Computed values

the reaction Ru(C2H5)Cp(CO)2* → Ru(C2H5)Cp(CO)* + CO* on Ru(0001) precovered with 10.1 H per nm² (cell cross-section 1.59 nm^2) was studied in optB88-vdW//rev-vdW-DF2 (remark: the same calculation in rev-vdW-DF2 missed its lab check on clean surfaces' barriers; the search may have missed a lower arrangement of the layer), where its activation barrier relative to the adsorbed reactant equals 0.15 eV, its apparent activation barrier, referenced to the gas-phase reactant equals -2.23 eV and its transition-state energy relative to that on the clean surface, both referenced to the gas phase equals 0.36 eV.